Calculated properties

With HSE06 (partly with r2SCAN force constants) + T-matrix and Boltzmann transport, we obtain for Pd on Si's site in 3C-SiC [F-43m] (charge +2, no free-carrier scattering, 1e20 defects/cm³) (remark: the same calculation in r2SCAN missed its lab check on dopants that give free carriers; the defect's scattering is probably a little low; may not be converged in the phonon mesh; from a small supercell, whose images affect the defect strongly) a reduction in lattice thermal conductivity at 300 K of 62 % and an extra thermal resistivity at T = 300 K of 3.0 m K/kW.